Simulation summary

| compound | symmetry | theory | cell volume per atom [Å³ per atom] |
|---|---|---|---|
| triclinic BaFe(BO₃)₂ | P1̄, no. 2 | r2SCAN+U | 12.2 |